Compound; Symmetry; Functional; Volume [Å³ per atom]
Ba2NdAlO5 (barium neodymium aluminum oxide); P2_1; r2SCAN+rVV10; 16